## delafossite LaCuO2 (R-3m), temperature: 300, mass of: Cu, mass: 197.0
Boltzmann equation in r²SCAN, with Cu's mass set to 197 results
κl,avg (300 K, BTE, r2SCAN, mass of one element modified): 11.03 W m-1 K-1
r2SCAN Boltzmann-transport lattice thermal conductivity κl along the best-conducting direction at 300 K after mass substitution on one element: 15.17 W m-1 K-1
smallest principal component of the lattice thermal conductivity tensor at 300 K from the Boltzmann transport equation with r²SCAN and a modified mass for one element: 8.96 W m-1 K-1
lattice thermal conductivity anisotropy κ_max/κ_min at 300 K with one element's mass changed (BTE, r2SCAN): 1.69
direction-averaged κL at 300 K without isotope scattering (r2SCAN phonon BTE, modified atomic mass for one element): 11.24 W m-1 K-1
average phonon linewidth-to-frequency ratio at 300 K from the r2SCAN Boltzmann transport equation with the mass of one element modified: 2.73 %

## Ba2MgB2O6 (R-3m)
r²SCAN0 results
net magnetic moment μ: 0.00 μ_B/atom

## BaGe2Sb2 (P4_2mc)
DFT-r2SCAN results
ρ: 5.51 g/cm^3
decomposition energy (negative if stable): 87 meV atom⁻¹
E_coh: 3.43 eV per atom
N(EF): 0.09 per eV per atom

## ScY2C2(0001) (P-3m1)
r²SCAN+D4 results
E_vac − EF: 3.69 eV